When the N<sub>C</sub> defect in Ta<sub>2</sub>TiC<sub>2</sub> (#15) (1 in 12) is calculated with HSE06, the near-Fermi-level density of states (DOS, window half-width ≈ 0.4 eV) is 0.397 states/eV per atom.
We ran BEEF-vdW on V<sub>2</sub>Mo<sub>2</sub>STe<sub>7</sub> (#156) and found that its near-Fermi-level density of states (DOS, window half-width ≈ 0.4 eV) is 0.425 states/eV per atom, its near-E<sub>F</sub> spin polarization is 9.10 % and its largest local magnetic moment (spin contribution) is 1.126 μB.